With r2SCAN ΔSCF on HSE06 geometries, we obtain for an O atom (bonded to 1 Si at 1.71 Å and 2 Al at 1.84 to 2.07 Å; 4.3 Å from the defect's centre; 0.9 Å into the amorphous Al2O3 from the interface) at an O vacancy (charge +2; 0.5 Å into the amorphous SiO2 from the interface) in a stack of a-Al2O3/a-SiO2 stack (remark: atoms' shifts narrowly missed their lab check; one small model of the interface) an oxygen 1s binding energy minus its average over the interior of the amorphous Al2O3 lacking the defect of 2.18 eV.